Relaxed structures from a DFT study of the reaction F* + H* → HF(g) (recombinative desorption) at facing atoms of two dimer rows (Ge-F and Sn-H) on otherwise H-covered Ge(001)-2×1

They can include metastable forms and reference structures, such as a clean host or a free molecule. Learned potentials proposed many of the starting structures, and made any amorphous part.

A slab (FGe111H47Sn), relaxed in r2SCAN+rVV10 with the first 64 atoms held:
160
Lattice="16.001 0 0 0 16.001 0 0 0 25" pbc="T T F"
H 2 0.829 6
H 6 0.829 6
H 10.001 0.829 6
H 14.001 0.829 6
H 2 3.171 6
H 6 3.171 6
H 10.001 3.171 6
H 14.001 3.171 6
H 2 4.829 6
H 6 4.829 6
H 10.001 4.829 6
H 14.001 4.829 6
H 2 7.171 6
H 6 7.171 6
H 10.001 7.171 6
H 14.001 7.171 6
H 2 8.83 6
H 6 8.83 6
H 10.001 8.83 6
H 14.001 8.83 6
H 2 11.172 6
H 6 11.172 6
H 10.001 11.172 6
H 14.001 11.172 6
H 2 12.83 6
H 6 12.83 6
H 10.001 12.83 6
H 14.001 12.83 6
H 2 15.172 6
H 6 15.172 6
H 10.001 15.172 6
H 14.001 15.172 6
Ge 2 2 7
Ge 6 2 7
Ge 10.001 2 7
Ge 14.001 2 7
Ge 2 6 7
Ge 6 6 7
Ge 10.001 6 7
Ge 14.001 6 7
Ge 2 10.001 7
Ge 6 10.001 7
Ge 10.001 10.001 7
Ge 14.001 10.001 7
Ge 2 14.001 7
Ge 6 14.001 7
Ge 10.001 14.001 7
Ge 14.001 14.001 7
Ge 0 2 8.414
Ge 4 2 8.414
Ge 8.001 2 8.414
Ge 12.001 2 8.414
Ge 0 6 8.414
Ge 4 6 8.414
Ge 8.001 6 8.414
Ge 12.001 6 8.414
Ge 0 10.001 8.414
Ge 4 10.001 8.414
Ge 8.001 10.001 8.414
Ge 12.001 10.001 8.414
Ge 0 14.001 8.414
Ge 4 14.001 8.414
Ge 8.001 14.001 8.414
Ge 12.001 14.001 8.414
Ge 4.032 0 9.821
Ge 7.97 0 9.821
Ge 12.031 0 9.821
Ge 15.966 0 9.819
Ge 4.025 4 9.823
Ge 7.971 3.999 9.819
Ge 12.03 3.999 9.82
Ge 15.972 4.001 9.823
Ge 4.031 8 9.825
Ge 7.967 8.001 9.826
Ge 12.035 8 9.824
Ge 15.975 8.001 9.829
Ge 4.025 12.001 9.823
Ge 7.971 12.002 9.819
Ge 12.03 12.001 9.82
Ge 15.972 12.001 9.822
Ge 1.996 0 11.141
Ge 10.001 0 11.148
Ge 10 4.001 11.15
Ge 1.997 4.01 11.16
Ge 2.007 8 11.164
Ge 10.001 8.001 11.151
Ge 1.997 11.991 11.16
Ge 10 12 11.15
Ge 6.003 0 11.318
Ge 13.999 0 11.318
Ge 6.001 3.99 11.308
Ge 14 3.996 11.313
Ge 5.998 8 11.328
Ge 14.004 8 11.324
Ge 6.001 12.01 11.308
Ge 14 12.005 11.313
Ge 1.996 1.997 12.506
Ge 10 2 12.512
Ge 2.006 6.007 12.54
Ge 10.004 6.002 12.518
Ge 2.007 9.994 12.54
Ge 10.004 9.999 12.518
Ge 1.996 14.004 12.506
Ge 10 14.001 12.512
Ge 6 1.997 12.78
Ge 14 1.999 12.779
Ge 6.002 5.981 12.77
Ge 14.004 5.989 12.775
Ge 6.002 10.02 12.77
Ge 14.004 10.012 12.775
Ge 6 14.004 12.781
Ge 13.999 14.002 12.778
Ge 0.116 1.998 14.067
Ge 3.879 1.978 14.062
Ge 8.119 1.998 14.072
Ge 11.884 1.999 14.07
Ge 3.908 5.933 14.081
Ge 0.106 5.998 14.081
Ge 8.107 5.969 14.069
Ge 11.894 5.993 14.072
Ge 0.106 10.003 14.081
Ge 8.107 10.033 14.07
Ge 11.894 10.008 14.073
Ge 3.908 10.067 14.081
Ge 0.115 14.004 14.067
Ge 3.879 14.023 14.062
Ge 8.119 14.003 14.072
Ge 11.883 14.002 14.07
Ge 0.748 0 15.331
Ge 3.242 0 15.331
Ge 8.754 0 15.333
Ge 11.249 0 15.332
Ge 0.751 3.992 15.333
Ge 3.247 3.953 15.331
Ge 8.76 3.988 15.344
Ge 11.254 3.996 15.337
Ge 8.783 8.001 15.263
Ge 11.289 8.001 15.332
Ge 0.751 12.009 15.333
Ge 3.247 12.047 15.331
Ge 8.76 12.014 15.344
Ge 11.253 12.005 15.337
Ge 0.611 8.001 15.39
Sn 3.275 8 15.548
H 0.209 0 16.772
H 3.785 0.001 16.77
H 8.218 0 16.775
H 11.786 0 16.774
H 0.218 3.982 16.777
H 3.785 3.96 16.772
H 8.218 3.991 16.782
H 11.792 3.996 16.778
H 11.778 8.001 16.789
H 15.921 8.001 16.764
H 0.219 12.017 16.777
H 3.785 12.041 16.772
H 8.217 12.009 16.781
H 11.791 12.007 16.778
F 8.175 8 16.917
H 3.878 8 17.156

A slab (FGe111H49Sn), relaxed in r2SCAN+rVV10 with the first 64 atoms held:
162
Lattice="16.001 0 0 0 16.001 0 0 0 25" pbc="T T F"
H 2 0.829 6
H 6 0.829 6
H 10.001 0.829 6
H 14.001 0.829 6
H 2 3.171 6
H 6 3.171 6
H 10.001 3.171 6
H 14.001 3.171 6
H 2 4.829 6
H 6 4.829 6
H 10.001 4.829 6
H 14.001 4.829 6
H 2 7.171 6
H 6 7.171 6
H 10.001 7.171 6
H 14.001 7.171 6
H 2 8.83 6
H 6 8.83 6
H 10.001 8.83 6
H 14.001 8.83 6
H 2 11.172 6
H 6 11.172 6
H 10.001 11.172 6
H 14.001 11.172 6
H 2 12.83 6
H 6 12.83 6
H 10.001 12.83 6
H 14.001 12.83 6
H 2 15.172 6
H 6 15.172 6
H 10.001 15.172 6
H 14.001 15.172 6
Ge 2 2 7
Ge 6 2 7
Ge 10.001 2 7
Ge 14.001 2 7
Ge 2 6 7
Ge 6 6 7
Ge 10.001 6 7
Ge 14.001 6 7
Ge 2 10.001 7
Ge 6 10.001 7
Ge 10.001 10.001 7
Ge 14.001 10.001 7
Ge 2 14.001 7
Ge 6 14.001 7
Ge 10.001 14.001 7
Ge 14.001 14.001 7
Ge 0 2 8.414
Ge 4 2 8.414
Ge 8.001 2 8.414
Ge 12.001 2 8.414
Ge 0 6 8.414
Ge 4 6 8.414
Ge 8.001 6 8.414
Ge 12.001 6 8.414
Ge 0 10.001 8.414
Ge 4 10.001 8.414
Ge 8.001 10.001 8.414
Ge 12.001 10.001 8.414
Ge 0 14.001 8.414
Ge 4 14.001 8.414
Ge 8.001 14.001 8.414
Ge 12.001 14.001 8.414
Ge 4.032 0 9.822
Ge 7.97 0 9.821
Ge 12.03 0 9.822
Ge 15.966 0 9.819
Ge 4.029 4.002 9.825
Ge 7.973 3.998 9.818
Ge 12.031 3.999 9.82
Ge 15.972 4.001 9.823
Ge 4.033 8 9.825
Ge 7.969 8 9.825
Ge 12.033 8 9.823
Ge 15.974 8 9.828
Ge 4.029 12 9.825
Ge 7.972 12.003 9.819
Ge 12.028 12.001 9.821
Ge 15.967 12.002 9.821
Ge 1.996 0 11.141
Ge 10.002 3.999 11.148
Ge 9.999 15.999 11.15
Ge 1.999 4.01 11.16
Ge 2.007 8.002 11.16
Ge 10.002 8.002 11.151
Ge 1.993 11.997 11.152
Ge 9.999 11.998 11.151
Ge 13.998 -0.001 11.318
Ge 6.006 3.992 11.311
Ge 13.999 3.996 11.314
Ge 5.999 8.004 11.327
Ge 14.002 8.001 11.322
Ge 6.007 12.006 11.312
Ge 13.996 12.005 11.314
Ge 6.003 15.999 11.318
Ge 1.996 1.997 12.507
Ge 10 1.999 12.511
Ge 2.008 6.009 12.539
Ge 10.006 5.999 12.51
Ge 2 10.001 12.527
Ge 9.993 10 12.518
Ge 1.996 14.004 12.507
Ge 9.998 13.999 12.513
Ge 6.004 1.996 12.78
Ge 13.997 1.999 12.779
Ge 6.023 5.987 12.772
Ge 13.997 5.992 12.775
Ge 6.02 10.015 12.778
Ge 13.991 10.009 12.776
Ge 6.003 14.002 12.782
Ge 13.995 14.001 12.779
Ge 0.114 1.996 14.067
Ge 3.881 1.973 14.061
Ge 8.12 1.997 14.073
Ge 11.882 1.997 14.071
Ge 3.921 5.915 14.072
Ge 0.103 5.994 14.079
Ge 8.13 5.999 14.074
Ge 11.886 5.998 14.07
Ge 0.1 10.012 14.072
Ge 8.119 10 14.09
Ge 11.879 10.003 14.07
Ge 3.908 10.083 14.054
Ge 0.113 14.004 14.065
Ge 3.879 14.019 14.062
Ge 8.118 13.995 14.076
Ge 11.88 13.998 14.072
Ge 0.747 -0.001 15.331
Ge 3.246 3.946 15.333
Ge 0.75 3.991 15.335
Ge 8.757 3.997 15.333
Ge 11.252 3.998 15.332
Ge 8.756 7.998 15.341
Ge 11.252 7.999 15.328
Ge 0.75 12.011 15.332
Ge 3.246 12.043 15.332
Ge 8.748 11.999 15.348
Ge 11.245 12 15.336
Ge 3.242 15.997 15.331
Ge 8.753 15.998 15.333
Ge 11.248 15.999 15.332
Ge 0.587 8.006 15.385
Sn 3.251 8.006 15.485
H 0.21 -0.001 16.773
H 3.784 0 16.77
H 8.219 0.001 16.776
H 11.785 0 16.774
H 0.22 3.985 16.779
H 3.786 3.961 16.774
H 8.221 3.998 16.775
H 11.789 3.998 16.773
H 8.237 7.978 16.786
H 11.794 7.998 16.768
H 15.936 8.007 16.777
H 0.215 12.013 16.775
H 3.783 12.025 16.772
H 8.216 12.005 16.788
H 11.793 12.001 16.774
F 5.99 9.843 16.868
H 5.284 9.258 17.042
H 3.921 8.095 17.095

A slab (FGe111H47Sn), relaxed in r2SCAN+rVV10 with the first 64 atoms held:
160
Lattice="16.001 0 0 0 16.001 0 0 0 25" pbc="T T F"
H 2 0.829 6
H 6 0.829 6
H 10.001 0.829 6
H 14.001 0.829 6
H 2 3.171 6
H 6 3.171 6
H 10.001 3.171 6
H 14.001 3.171 6
H 2 4.829 6
H 6 4.829 6
H 10.001 4.829 6
H 14.001 4.829 6
H 2 7.171 6
H 6 7.171 6
H 10.001 7.171 6
H 14.001 7.171 6
H 2 8.83 6
H 6 8.83 6
H 10.001 8.83 6
H 14.001 8.83 6
H 2 11.172 6
H 6 11.172 6
H 10.001 11.172 6
H 14.001 11.172 6
H 2 12.83 6
H 6 12.83 6
H 10.001 12.83 6
H 14.001 12.83 6
H 2 15.172 6
H 6 15.172 6
H 10.001 15.172 6
H 14.001 15.172 6
Ge 2 2 7
Ge 6 2 7
Ge 10.001 2 7
Ge 14.001 2 7
Ge 2 6 7
Ge 6 6 7
Ge 10.001 6 7
Ge 14.001 6 7
Ge 2 10.001 7
Ge 6 10.001 7
Ge 10.001 10.001 7
Ge 14.001 10.001 7
Ge 2 14.001 7
Ge 6 14.001 7
Ge 10.001 14.001 7
Ge 14.001 14.001 7
Ge 0 2 8.414
Ge 4 2 8.414
Ge 8.001 2 8.414
Ge 12.001 2 8.414
Ge 0 6 8.414
Ge 4 6 8.414
Ge 8.001 6 8.414
Ge 12.001 6 8.414
Ge 0 10.001 8.414
Ge 4 10.001 8.414
Ge 8.001 10.001 8.414
Ge 12.001 10.001 8.414
Ge 0 14.001 8.414
Ge 4 14.001 8.414
Ge 8.001 14.001 8.414
Ge 12.001 14.001 8.414
Ge 4.033 0 9.821
Ge 7.97 0 9.82
Ge 12.031 0 9.82
Ge 15.964 0 9.818
Ge 4.027 4.002 9.826
Ge 7.973 3.999 9.82
Ge 12.028 4 9.82
Ge 15.971 4.002 9.824
Ge 4.035 8.001 9.825
Ge 7.968 8.001 9.825
Ge 12.033 8 9.823
Ge 15.97 8.001 9.827
Ge 4.029 11.998 9.827
Ge 7.975 12.002 9.82
Ge 12.029 12.001 9.82
Ge 15.971 11.999 9.825
Ge 1.995 -0.001 11.136
Ge 10 -0.001 11.146
Ge 1.999 4.006 11.163
Ge 9.998 4 11.154
Ge 2.006 7.997 11.157
Ge 10.001 8.003 11.151
Ge 2.001 11.994 11.164
Ge 10 12.001 11.155
Ge 6.003 -0.001 11.315
Ge 13.998 0 11.317
Ge 6.004 3.991 11.311
Ge 13.997 3.993 11.311
Ge 6 8.004 11.328
Ge 14 8.001 11.324
Ge 6.006 12.011 11.312
Ge 13.998 12.008 11.312
Ge 1.995 1.992 12.506
Ge 9.999 1.997 12.51
Ge 1.995 6.013 12.542
Ge 10.009 6.008 12.519
Ge 1.987 9.982 12.54
Ge 10.004 9.995 12.522
Ge 1.996 14.008 12.506
Ge 10 14.004 12.511
Ge 6.002 1.994 12.778
Ge 13.996 1.998 12.779
Ge 6.014 5.987 12.773
Ge 13.993 5.987 12.771
Ge 6.02 10.017 12.779
Ge 13.992 10.014 12.772
Ge 6.005 14.006 12.781
Ge 13.996 14.004 12.778
Ge 0.113 1.995 14.066
Ge 3.879 1.974 14.057
Ge 8.118 1.995 14.07
Ge 11.881 1.998 14.07
Ge 3.915 5.939 14.073
Ge 0.091 5.992 14.08
Ge 8.114 6.006 14.08
Ge 11.892 5.996 14.077
Ge 0.088 10.008 14.083
Ge 8.116 10.002 14.091
Ge 11.89 10.007 14.076
Ge 3.914 10.071 14.066
Ge 0.113 14.006 14.065
Ge 3.881 14.029 14.058
Ge 8.121 14 14.074
Ge 11.882 14.002 14.069
Ge 0.748 0 15.333
Ge 3.242 0.001 15.333
Ge 8.753 -0.001 15.334
Ge 11.248 -0.001 15.333
Ge 0.751 3.99 15.33
Ge 3.246 3.955 15.316
Ge 8.752 3.997 15.325
Ge 11.247 3.997 15.332
Ge 11.264 8.001 15.333
Ge 0.751 12.012 15.329
Ge 8.753 12.005 15.34
Ge 11.247 12.006 15.332
Ge 3.246 12.05 15.318
Ge 0.582 7.999 15.385
Ge 8.747 8.003 15.37
Sn 3.267 7.994 15.581
H 5.312 9.579 16.591
F 6.1 10.057 16.729
H 3.786 0.001 16.772
H 8.217 0 16.776
H 11.786 0.001 16.774
H 0.225 3.981 16.776
H 3.787 3.963 16.756
H 8.215 3.993 16.766
H 11.78 3.994 16.775
H 11.821 8.001 16.767
H 15.896 7.998 16.761
H 0.223 12.019 16.773
H 3.782 12.036 16.758
H 8.228 12.016 16.781
H 11.792 12.01 16.771
H 0.208 15.999 16.774
